WC-type TaC in P-6m2
functional: PBEsol
compression modulus: 310 GPa
experiment: TaC (Fm-3m): bulk modulus 330 GPa (298 K, isothermal)

AuCu<sub>9</sub>Ga<sub>2</sub> in P3m1, trigonal
functional: SevenNet-l3i5 (machine-learned potential)
compression modulus: 129 GPa

Hf<sub>2</sub>SiN<sub>4</sub> in Fd-3m, cubic
functional: MACE-MPA-0 (machine-learned potential)
compression modulus: 259 GPa

Ni<sub>5</sub>Ge<sub>2</sub>Si<sub>3</sub> in P4/mmm, tetragonal
functional: SevenNet-0 (machine-learned potential)
remark: doubtful: it relaxed to a cell whose proportions differ from the given one's by over 8%
compression modulus: 151 GPa